{"compound": "oxygen vacancy (V_O) close to the interface between amorphous ZrO₂ and amorphous Al₂O₃", "system": "4.1 Å into the amorphous Al2O3 from interface 1, at a site bonded to 3 Al", "method": "TASK", "remark": "one site in one model; shallow levels aren't counted; a nearby site is lower; a lower state of another sort isn't counted; includes a wider rearrangement of the stack; a lower structure may be missing", "stable charge state q at E_F = E_V (amorphous ZrO₂) [e]": 2, "defect charge state with the Fermi level at the conduction band edge of amorphous ZrO₂ [e]": 0.00}